{"formula": "MgRhF6", "sg": "R-3", "xc": "r²SCAN", "electric field gradient Vzz at F [×10²¹ V/m²]": 17.5, "ηQ(F)": 0.15}